{"formula": "IrCo7Si8", "sg": "R3", "case": "Mn_Co (site 3 of 3), 1/14 substitution", "xc": "BEEF-vdW", "DOS within ~0.4 eV of E_F [states/eV per atom]": 0.526}
{"formula": "cooperite (PtS)", "case": "Sc_Pt, 1/16 substitution", "xc": "HSE06", "computed largest eigenvalue gap in the neighborhood of the Fermi level [eV]": 1.381, "computed energy gap between occupied and unoccupied states [eV]": 0.000, "experiment": "undoped PtS (P42/mmc): optical gap = 0.8 eV (298 K)"}
{"formula": "V4ZnAlC2(11-20)", "sg": "P-6m2", "case": "t_film = 5.8 Å", "xc": "PBEsol", "work function Φ [eV]": 3.72}
{"formula": "Ni2PtF8", "case": "(001) thin film, thickness ≈ 8 Å, indices referred to the ordered cell, H substituted for the outermost F", "xc": "PBEsol", "magnetic moment [μB per atom]": 0.36}
{"formula": "CaMnSb2(100)", "sg": "P4/nmm", "case": "t_film = 8.6 Å", "xc": "HSE06", "remark": "not the ground state; doubtful", "work function Φ [eV]": 3.95}
{"formula": "rhombohedral BaTiO3", "sg": "R3m", "case": "Pb_Ti, 1/7 substitution", "xc": "WC", "remark": "doubtful: it includes the strain energy of another functional's geometry", "substitutional energy [eV]": 8.05}
{"formula": "TiMo4S8Se2", "sg": "Cm", "case": "freestanding sheet, number of layers: 2", "xc": "HSE06+D3(BJ)", "DOS within ~0.2 eV of E_F [states/eV per atom]": 0.219}
{"formula": "AuAg4In7", "sg": "Amm2", "case": "neutral Au_i, 24-atom supercell, referenced to the pure elements", "xc": "r²SCAN", "defect formation enthalpy ΔH_f [eV]": -0.34}
{"formula": "ZrTa2Ir2Ga2", "sg": "R-3m", "case": "(10-11) surface, 11.1 Å film", "xc": "PBEsol", "γ_surf [J/m2]": 2.37}
{"formula": "Hg2Zn2S3Se", "sg": "Cm", "xc": "PBEsol", "Debye temperature derived from elastic moduli [K]": 218.1}
{"formula": "Ag2InGaSe2Te2", "sg": "C2", "case": "Bi_Se, 1/8 substitution", "xc": "LDA", "remark": "doubtful: it includes the strain energy of another functional's geometry", "substitutional energy [eV]": 1.56}
{"formula": "SrPtO3", "sg": "Cmcm", "xc": "r²SCAN", "m_e* [mₑ]": 1.31}
{"formula": "MnBiS2Cl(010)", "sg": "Pnma", "case": "t_film = 5.7 Å", "xc": "r²SCAN", "remark": "not the ground state", "γ_surf [J/m2]": 0.62}
{"formula": "TaNi4Ga", "sg": "C2/m", "case": "(100) surface, 8.5 Å film", "xc": "PBEsol", "DOS within ~0.2 eV of E_F [states/eV per atom]": 0.658}
{"formula": "Mg2HfPt3", "sg": "P-3m1", "case": "neutral Pt_Hf, 36-atom supercell, referenced to the pure elements", "xc": "r²SCAN-L", "remark": "doubtful: it includes the strain energy of another functional's geometry", "defect formation enthalpy ΔH_f [eV]": 1.71}
{"formula": "Cs2CaSe2", "sg": "C2/c", "case": "neutral O interstitial, 30-atom cell, from the pure elements", "xc": "LDA", "remark": "doubtful: it includes the strain energy of another functional's geometry", "defect formation enthalpy ΔH_f [eV]": -1.62}